Simulation summary

HSE06 ΔSCF on r²SCAN+rVV10 geometries predicts that a Si atom (in a molecule with no bond to the surface; bonded to 2 H and 2 N) of intact adsorbed SiH2(NEt2)2 on hydroxylated α-Al₂O₃(0001) slab carrying 15.3 bridging OH groups per square nanometer of surface (coverage 0.73 per nm²) (remark: not checked against measurements) has a Si 2p3/2 core-level binding-energy shift relative to Si bonded to 2 H and 2 N in gaseous SiH2(NEt2)2 of -0.77 eV. harmonic transition-state theory on optB88-vdW//rev-vdW-DF2 gives the dissociation of adsorbed CH₃Cl into adsorbed CH₃ and Cl on Mo/Si-terminated tetragonal MoSi₂(110) (remark: the same calculation in rev-vdW-DF2 missed its lab check on barriers) a 200 °C forward rate constant, log10(k/s⁻¹) of 7.6, a 300 °C forward rate constant, log10(k/s⁻¹) of 8.8, a 400 °C forward rate constant, log10(k/s⁻¹) of 9.6, a log10 of the reverse rate constant in s⁻¹ at 300 °C, per site at unit coverages of -1.2 and a log10 of the reaction probability per gas-surface collision at 300 °C of -0.4. transition-state theory with Eckart tunneling on PBE0-D3(BJ)//ωB97X-D3(BJ) gives the gas-phase formation of SiH₂ClSCH₃ and HCl from SiH₂Cl₂ and CH₃SH by protonolysis (remark: the same calculation in ωB97M-V missed its lab check on rates; part of the path wasn't followed, so the barrier may be higher) a log10 of the high-pressure-limit rate constant (cm³ molecule⁻¹ s⁻¹) at 100 °C of -25.3, a log10 of the high-pressure-limit rate constant (cm³ molecule⁻¹ s⁻¹) at 200 °C of -22.9, a log10 of the high-pressure-limit rate constant (cm³ molecule⁻¹ s⁻¹) at 300 °C of -21.4 and a log10 of the high-pressure-limit rate constant (cm³ molecule⁻¹ s⁻¹) at 400 °C of -20.2. rev-vdW-DF2 predicts that an ordered monolayer of the phosphonic acid C18H39O3P (R-PO(OH)2 → RPO3* + H2, R = octadecyl) on clean Ir(111) (3.93 molecules per nm², 1 per cell) (remark: this kind of calculation missed its lab check; such changes were mostly too negative) has a ΔWF upon coating of -1.73 eV. optB88-vdW//rev-vdW-DF2 predicts that the reaction Ni(EtCp)2* + H* → Ni(EtCp)* + EtCpH* on Al-terminated Ni2Al3(10-11) (EtCpH: 1-ethylcyclopentadiene) (remark: the same calculation in rev-vdW-DF2 missed its lab check; the path may rise further; only an estimate, as no saddle converged) has a reaction barrier referenced to the separately adsorbed reactants of 1.04 eV. r2SCAN predicts that an O atom (bonded to 1 Ga and 2 Zn; 3.31 Å from the defect) at an O vacancy holding one H (charge +1; as H on metal; the missing O was bonded to 1 Ga and 2 Zn; nearest metals Ga at 1.8 Å, Zn at 1.9 Å, Zn at 2.6 Å, Zn at 3.4 Å and Ga at 3.4 Å) in amorphous gallium zinc oxide with an atomic Ga:Zn ratio of 1:2 (remark: not checked against measurements; a learned potential made the glass; without the cell's charged background, about 0.2 eV higher per unit of positive charge; with the core hole its sign may differ) has an initial-state oxygen 1s core-electron binding energy minus its mean value in the film without defects of -0.24 eV and an initial-state contribution to the O 1s binding energy shift, referenced to the same atom with no defect present of 0.06 eV. CCSD(T)//ωB97X-D3(BJ) gives the gas-phase dissociative ionization e⁻ + ZrF2(NMe2) → ZrF2 + NMe2⁺ (rearranged) + 2 e⁻ (remark: not checked against measurements; a ground state's spin is unsure) a 0 K thermochemical threshold energy of 10.00 eV. DD-PBE0 on HSE06 geometries gives B on Mg's site next to B on Mg's site in MgO (Fm-3m) (charge -1, spin 1/2, about C2v symmetry, nucleus: Mg with 6 O at 2.03 to 2.18 Å, 2.67 Å from the atom with the most spin, mean of 4 alike) a CQ(²⁵Mg) of 5.72 MHz and an atomic spin population (Voronoi partitioning) of 0.002 electrons. rev-vdW-DF2 predicts that the band of the antisymmetric deformation of CH3 bonded to N (the lower in wavenumber of 2 such; 2 modes per cell) at the reacting site before the step NMe2* → MeN=CH2* + H* (earlier: NMe2 is adsorbed alone) on clean Ru(0001) (1.0 nm² cell) (remark: such values missed their lab check in r2SCAN+rVV10) has an intensity-weighted ⟨ν̃_harm⟩ of 1325 cm⁻¹. HSE06 on r²SCAN geometries predicts that an O atom (bonded to 3 In and 1 Ga; 2.64 Å from the defect) at two interstitial H from a split H2 (charge 0; as one H on metal and a hydroxyl; the metals nearest to either H are In at 1.9 Å, In at 2.4 Å, Ga at 2.4 Å, In at 2.5 Å and In at 2.9 Å) in amorphous indium gallium oxide with an atomic In:Ga ratio of 3:1 (remark: such values missed their lab check; a learned potential made the glass) has a ¹⁷O NMR quadrupolar coupling parameter C_Q of -2.81 MHz. r²SCAN+rVV10 gives the band of the O-H stretch of OH bonded to Ga and Mo (one mode per cell) at the reacting site before the step O-H* + O-MoO2Cl* → (O)2MoO2* + HCl (earlier: MoO2Cl2 binds at O-H and loses Cl as HCl) on amorphous InGaZnO₄ surface model (OH coverage = 6.9 nm⁻²) (1.2 nm² cell) (remark: not checked against measurements; one small patch, and a learned potential made the glass) an IIR per cell (E ⊥ surface) of 17 km/mol. r2SCAN gives Ca at the Σ9 symmetric tilt boundary with GB plane (114) and tilt axis [11̄0] in bcc Mo (one solute atom per 0.84 nm²) (remark: this method missed its lab check) a min E_seg vs. substitutional solute in bulk Mo (E_seg < 0: segregation favored) of -2.55 eV. PBE0-D3(BJ)//ωB97X-D3(BJ) gives the gas-phase reaction of Si(CH₃)₃(N(CH₃)₂) with HBr giving SiBr(CH₃)₃ and HN(CH₃)₂ a heat of reaction ΔH at 298 K of -57.0 kJ mol⁻¹. RPBE//r²SCAN+rVV10 predicts that the etch reaction InF3(s) + CF3COOH(g) → InF2(CF3COO)(g) + HF(g) of bulk solid InF₃ (R-3c) (remark: only r2SCAN+rVV10 has a lab check's verdict) has an overall reaction energy, normalized per atom removed of 1.60 eV. HSE06 ΔSCF on r²SCAN geometries gives a Zn atom (neighbours O at 1.92, 1.98 and 2.00 Å; H at 1.60 Å; nearest metal Zn at 2.69 Å; 1.6 Å from the defect) at an O vacancy holding one H (charge -1; as H on metal; the missing O was bonded to 1 In and 3 Zn; nearest metals Zn at 1.9 Å, Zn at 2.1 Å, In at 2.3 Å, Zn at 2.4 Å and Zn at 2.8 Å) in amorphous indium zinc oxide with an atomic In:Zn ratio of 1:2 (remark: not checked against measurements; a learned potential made the glass; it may ionize in a larger cell; metals trap two of the electrons, and in HSE06 such forms are almost never as stable as charge +1; without the cell's charged background, about 0.2 eV higher per unit of positive charge) a Zn 2p core-level shift (CLS) from the mean Zn binding energy in the pristine film of 0.18 eV. RPBE//r²SCAN+rVV10 predicts that the ligand transfer F* + SiCl2(CH3)2 → Cl* + SiFCl(CH3)2, which hands Cl to a top In atom (originally bonded to 3 O and 3 F) on fluorine-terminated bixbyite-type In₂O₃(111) with a F surface density of 3.4 nm⁻² (1.78 nm² cell) (remark: not checked against measurements) has an energy of the most stable bound configuration located relative to reactants at infinite separation of -0.57 eV and a reaction energy from the most strongly bound state found to the separated products of -0.21 eV.